First-principles data

Within HSE, V4OF11 [C2] is found to have a highest V on-site moment magnitude within atom-centered spheres of 1.55 Bohr magnetons and a highest O on-site moment magnitude within atom-centered spheres of 0.27 Bohr magnetons.

Within r2SCAN+rVV10, Ag2HgSiTe2Se2 [C2] is found to have an EFG tensor eigenvalue V_zz for Se of 23.6 ×10²¹ V/m² and a selenium electric field gradient (EFG) asymmetry parameter of 0.55.